First-principles data

At the optPBE-vdW level, Mo-site Hf in cubic MoBaO$_{3}$ (1 in 8) (remark: doubtful: it includes the strain energy of another functional's geometry) shows a substitution energy of -4.56 eV.
At the DFT-HSE06 level, Pd-site Sb (site 2 of 2) in D024 Pd$_{3}$Ti in P6$_{3}$/mmc, hexagonal (1 in 36) shows a substitution energy of 1.34 eV.
At the DFT-r2SCAN level, IrCoTa$_{10}$ in C2/m, monoclinic shows a formation energy of -0.15 eV/atom.
At the HLE16 level, a two-dimensional crystal of CuAsF$_{5}$ in C2/c, monoclinic (1 layer) (remark: not the ground state) shows a net magnetic moment of 0.14 μB/atom.
At the DFT-PBEsol level, a SnPtSe(100) slab in Pca2$_{1}$, orthorhombic (9.4 Å film) shows a mean distance to the nearest neighbour of 2.515 Å, a distance between the film's outermost nuclei of 7.819 Å and a shortest distance between two atoms of 2.432 Å.
At the MACE-MPA-0 (machine-learned potential) level, a neutral In vacancy (site 6 of 7) in In7As3Sb4 in Cm (42-atom cell, from the pure elements) shows a formation energy of 1.08 eV.
At the DFT (LDA) level, a sheet of PdP2S6 in C2 (2 layers) shows an electron affinity of 5.49 eV.
At the optB88-vdW level, Ti-site Ta in TiHfSe$_{3}$Te in P2$_{1}$/m, monoclinic (1 in 4) shows a density of states within about 0.4 eV of the Fermi level of 0.453 states/eV per atom.
At the DFT-r2SCAN level, a neutral Pd-on-Ta antisite in Ta2Pd9Te in P4/mmm (24-atom cell, from the pure elements) shows a formation energy of 0.95 eV.
At the SCAN+rVV10 level, an AlY$_{3}$(111) slab in Pm$\bar{3}$m, cubic (8.2 Å film) (remark: doubtful: it includes the strain energy of another functional's geometry) shows a surface energy of 1.17 J/m2.
At the DFT-PBEsol level, a substitutional Hg dopant in bct indium (1 in 32) shows a substitution energy of -0.05 eV.
According to SevenNet-0 (machine-learned potential), Fe$_{5}$Si in P4/mmm, tetragonal (remark: doubtful: it relaxed to a cell whose proportions differ from the given one's by over 8%) has a formation energy of -0.19 eV/atom.
At the TM level, Al-site Zn (next to 6 Cu) in Al$_{5}$Cu$_{7}$Ti in C2, monoclinic (1 in 10) shows a density of states within about 0.4 eV of the Fermi level of 0.381 states/eV per atom.
According to DFT-HSE06, a neutral Pt-site vacancy in Pt$_{2}$Zr$_{2}$Sr in I4/mmm, tetragonal (25-atom cell, from the pure elements) (remark: doubtful: it includes the strain energy of another functional's geometry) has a formation energy of 5.03 eV.
At the AM05 level, BiInAuAgSn in P3m1, trigonal (remark: doubtful: it includes the strain energy of another functional's geometry) shows an energy of mixing from SnAu2InBi and SnAg2InBi in the P3m1 structure of 84.36 meV/atom.
At the DFT-PBEsol level, neutral O at an interstitial site in La$_{4}$SbP$_{2}$Se in P2/m, monoclinic (32-atom cell, from the pure elements) shows a formation energy of -3.22 eV.
According to PET-OMAD-S (machine-learned potential), ordered CaGa$_{1.5}$Al$_{0.5}$ in Cm, monoclinic (remark: without LO-TO splitting) has a highest zone-center phonon frequency of 287 cm-1.
At the optB88-vdW level, Ni substituting for Al in Nb2AlC MAX phase in P63/mmc (1 in 8) shows a density of states within about 0.4 eV of the Fermi level of 0.465 states/eV per atom.
At the r2SCAN+rVV10 level, a neutral Te-site vacancy (next to 3 Mo) in MoSnTe$_{4}$ in P$\bar{6}$m2, hexagonal (24-atom cell) shows a mean outward shift of the defect site's first shell of neighbours of -0.046 Å and a largest shift of a host atom of 0.090 Å.
At the HISS level, a sheet of SnZnSe2 in P63mc (1 layer) shows a calculated band gap of 2.17 eV.
At the DFT-r2SCAN level, a neutral C-site vacancy in V$_{3}$C$_{2}$ in R$\bar{3}$c, rhombohedral (40-atom cell) shows a mean outward shift of the defect site's first shell of neighbours of 0.008 Å and a largest shift of a host atom of 0.123 Å.
According to PET-MAD-S 1.6 (machine-learned potential), a neutral Se-on-Ta antisite in a sheet of tantalum diselenide (36-atom cell, Se-rich) has a formation energy of 0.89 eV.
At the DFT-r2SCAN level, Si-site Al in Rh$_{6}$LaSi$_{3}$Sb in P$\bar{6}$m2, hexagonal (1 in 9) shows a lattice constant a of 7.209 Å, a lattice constant c of 3.871 Å, a mean distance from the doped site to its 10 nearest neighbours of 2.735 Å and a change in volume per atom of 0.448 %.
According to r2SCAN+rVV10, a two-dimensional crystal of GaHgTeI in P3m1, trigonal (2 layers) has a calculated smallest direct gap of 1.375 eV.
According to DFT-PBEsol, GaIn$_{5}$As$_{2}$Sb$_{4}$ in C2, monoclinic has a shear modulus (Hill average) of 23.27 GPa, a Young's modulus (Hill average) of 60.03 GPa, a Poisson's ratio (Hill average) of 0.290, a Vickers hardness (empirical estimate) of 3.514 GPa, a longitudinal speed of sound in a polycrystal of 3.726 km/s and a transverse speed of sound in a polycrystal of 2.028 km/s.
According to HSE12s+SOC, a KFrCl$_{2}$(11$\bar{2}$0) slab in R$\bar{3}$m, rhombohedral (9.3 Å film) has a calculated band gap of 5.25 eV.
According to r2SCAN+D3(BJ), a neutral Sb-site vacancy (site 1 of 2) in ordered InAs$_{0.5}$Sb$_{0.5}$ in P1, triclinic (32-atom cell) has a calculated gap between filled and empty levels of 0.000 eV.
When Y2O3 (cubic, Ia-3) is measured, the mean surface energy is 1.66 J/m² (surface enthalpy). At the DFT-r2SCAN level, an A-type yttrium(III) oxide(10$\bar{1}$1) slab in P$\bar{3}$m1, trigonal (11.1 Å film) shows a surface energy of 2.06 J/m2.
At the DFT-r2SCAN level, Se-site P in Hg$_{2}$Cd$_{2}$S$_{3}$Se in Pm, monoclinic (1 in 4) shows a substitution energy of 1.66 eV.
At the r2SCAN+SOC level, Al$_{9}$CoMoNb in P312, trigonal shows a density of states within about 0.4 eV of the Fermi level of 0.586 states/eV per atom.
At the DFT-HSE06 level, Nb-site vanadium in ZnNbTi$_{2}$ in P4/mmm, tetragonal (1 in 8) shows a substitution energy of 0.26 eV.
According to r2SCAN+D3(BJ), a neutral Ga-on-Al antisite in InGa3Al2P6 in C222 (24-atom cell, from the pure elements) has a formation energy of 0.42 eV.